Simulation summary

formula & symmetry & method & result \\
\hline
InLaMgY & F-43m & DFT-r2SCAN & intensity reflection coefficient at 450 nm 57 %; intensity reflection coefficient at 550 nm 60 %; intensity reflection coefficient at 633 nm 56 %; intensity reflection coefficient at 650 nm 56 % \\
Au$_{4}$HfZn$_{2}$ & R-3m & DFT-r2SCAN & DOS at the Fermi level 0.40 per eV per atom \\
HfIr$_{7}$ & Fm-3m & DFT-r2SCAN & N_5d(E$_{F}$) of Hf in states/(eV·Hf atom) 0.18; N_5d(E$_{F}$) of Ir in states/(eV·Ir atom) 0.60 \\
CaPdSr$_{3}$ & Cm & DFT-r2SCAN & elastic shear modulus 9.2 GPa; Young's modulus of elasticity 23.4 GPa; Poisson's ratio 0.28; mass density 3.33 g/cm³; bulk modulus B 16.6 GPa; A^U 1.3 \\
LaPd6Al12 & R-3m & DFT-r2SCAN & elastic modulus c$_{11}$ 184 GPa; elastic modulus c$_{12}$ 93.9 GPa; elastic modulus c$_{13}$ 68.4 GPa; elastic modulus c$_{33}$ 205 GPa; elastic modulus c$_{44}$ 53.0 GPa; elastic modulus c$_{14}$ -17.5 GPa \\
ThPuO4 & R-3m & r²SCAN+U & enthalpy of formation -3.94 eV per atom \\
Co3(P2O7)2 & P-1 & r²SCAN+U & elastic modulus c$_{24}$ -29.3 GPa; elastic modulus c$_{25}$ -1.9 GPa; elastic modulus c$_{26}$ -30.9 GPa; elastic modulus c$_{34}$ -38.7 GPa; elastic modulus c$_{35}$ -23.6 GPa; elastic modulus c$_{36}$ -10.0 GPa \\
Br$_{4}$Cs$_{2}$Hg$_{2}$Sn & I4/mmm & DFT-HSE06 & theoretical E$_{gap}$ 0.00 eV \\